Calculated properties

According to SevenNet-0 (machine-learned potential), Ag$_3$Bi$_2$SbS$_6$ (#164) has a lowest zone-centre optic mode frequency (negative when imaginary) of -93.12 cm^-1. According to PBE0@PBE, Mg$_3$CdZn$_2$O$_6$ (#8) (-1% biaxial strain in the (001) plane) has a computed bandgap energy of 3.6 eV.